Task: estimate the r2SCAN+D3(BJ) result for Mg3CdHg2Se2Te4 (P1).
Answer: ΔH_mix relative to Cd₂HgSeTe₂ (Cm) and Mg₂HgSeTe₂ (Cm) -3.235 meV/atom